DFT results

| Crystal | System | Method | Result |
|---|---|---|---|
| AlH(Me-amd)(ads) on Ru(0001) | Me-amd: N,N'-dimethylacetamidinate | rev-vdW-DF2 | shortest interfacial Al–Ru bond, adsorbate Al to surface Ru 2.48 angstrom; shortest interfacial H–Ru bond, adsorbate H to surface Ru 1.70 angstrom; internal Al-N bond length of the adsorbate 1.93 angstrom; longest C–N bond in the adsorbed species 1.45 angstrom; internal Al-C bond length of the adsorbate 2.34 angstrom; r(C–C) within the adsorbate 1.49 angstrom |
| Al(N(CH3)2)Cl2(ads) on RuAl(100) with outermost Al layer | - | rev-vdW-DF2 | shortest interfacial Al–Ru bond, adsorbate Al to surface Ru 2.53 angstrom; shortest Al_ads–Al_surf distance 2.66 angstrom; shortest interfacial N–Al bond, adsorbate N to surface Al 2.02 angstrom; shortest interfacial Cl–Al bond, adsorbate Cl to surface Al 2.48 angstrom; internal Al-N bond length of the adsorbate 1.96 angstrom; internal C-N bond length of the adsorbate 1.48 angstrom |